{"compound": "amorphous In-Ga-Zn oxide (In:Ga:Zn = 1:2:1)", "system": "Ga atom (neighbours O at 1.83, 1.84 and 1.89 Å; H at 1.63 Å; nearest metal In at 2.94 Å; 1.63 Å from the defect) at an O vacancy holding one H (charge 0; as H on metal; the missing O was bonded to 2 In and 1 Ga; nearest metals Ga at 2.0 Å, In at 2.1 Å, In at 2.2 Å, In at 3.2 Å and Zn at 3.3 Å)", "method": "LAK on r2SCAN geometries", "remark": "a learned potential made the glass; it may ionize in a larger cell; this form is never the stable one in HSE06", "s-orbital spin population in the atom's PAW sphere [electrons]": 0.022, "p-orbital spin population in the atom's PAW sphere [electrons]": 0.031, "d-orbital spin population in the atom's PAW sphere [electrons]": 0.004}
{"compound": "wet-chemical oxidation of the Si-Si bond in the silicon model cluster SiH3-SiH3 by aqueous Cl2", "system": "3 additional explicit water molecules, 1 M etchant, single-step oxidation", "method": "ωB97M-V/C-PCM//B3LYP-D4", "remark": "this method missed its lab check", "complexation free energy at 25 °C (reactant complex minus separated reactants) [kJ/mol]": 35.2, "Gibbs energy of the transition state relative to the separated reactants (Si-O forms, Si-Cl forms, Si-Si breaks, Cl-Cl breaks and 2 H transfers, 25 °C) [kJ/mol]": 101.3, "relative free energy of the product complex (PC) at 25 °C, with the sum of the isolated reactants set to zero [kJ/mol]": -354.1}